Computed values

At the r2SCAN level, La3PdSn3Ge2 in #189 shows an avg. Bader charge (La) of 1.42 e, an avg. Bader charge (Pd) of -0.86 e, an avg. Bader charge (Sn) of -0.33 e and an avg. Bader charge (Ge) of -1.20 e.
According to r2SCAN, CrNi5Ir2 in Pbam has a V/N of 11.9 Å^3/atom.
According to r2SCAN, Na5AgGe2S7 in #15 has a hydrostatic pressure coefficient of the energy gap of 40.1 meV/GPa, a calculated bandgap volume deformation potential α_V of -1.18 eV, a calculated volume deformation potential of the minimum direct band gap of -1.51 eV and a bulk modulus of elasticity of 29.3 GPa.
At the r2SCAN+rVV10 level, Ta2NbTe2S4 in #156 shows a net spin moment of 0.06 Bohr magnetons per atom.
At the r2SCAN level, SrLa2Sn2 in #127 shows a N(E_F) including spin-orbit coupling of 0.40 per eV per atom.
According to r2SCAN, BiCuPdS3 in #19 has a second-order elastic constant C44 of 19.2 GPa, a second-order elastic constant C55 of 35.0 GPa and a second-order elastic constant C66 of 33.1 GPa.
According to r2SCAN, YPSe in P21/m has a second-order elastic constant C11 of 148 GPa, a second-order elastic constant C12 of 47.0 GPa, a second-order elastic constant C13 of 54.5 GPa, a second-order elastic constant C22 of 167 GPa, a second-order elastic constant C23 of 47.2 GPa and a second-order elastic constant C33 of 123 GPa.
At the r2SCAN+rVV10 level, TmSb in Pm-3m shows a density of states at the Fermi level of 0.45 per eV per atom.
At the r2SCAN+U level, Sr3Mn2TaO9 in #164 shows an in-plane electron effective mass m*_ab of 0.89 m0 and an electron effective mass along c of 1.3 m0.
At the r2SCAN level, SrMg2Ir2 in #139 shows a CIELAB lightness L* of 79, a redness (a*) of -1, a b* coordinate in CIELAB colour space of -1 and a C* of 1.
At the r2SCAN level, CeCrOSe2 in #12 shows a mass density of 6.49 g/cm³.
According to r2SCAN, YPt6Al in #123 has a V/N of 16.0 Å^3/atom.
At the r2SCAN level, ZrRh2Ag in #123 shows an optical absorption per unit volume of a small spherical particle in water between 400 and 700 nm of 7.1 μm²/μm³ and an optical absorption per unit volume of a small spherical particle in water between 700 and 1350 nm of 4.4 μm²/μm³.
At the HSE06 level, lutetium hydroxide (Lu(OH)3) in #148 shows a calculated smallest valence-to-conduction band separation at the same k-point of 6.67 eV, a bandgap calculated with spin–orbit coupling (SOC) of 6.58 eV and a calculated min. direct gap (incl. SOC) of 6.62 eV.
According to r2SCAN, Ti3Mn2Ag in #123 has a closest Ti–Mn contact distance of 2.49 Å and a closest Ti–Ag contact distance of 2.91 Å.
At the r2SCAN level, CaIr2Sb2 in #129 shows a closest Ir–Sb contact distance of 2.57 Å and a closest Ca–Sb contact distance of 3.35 Å.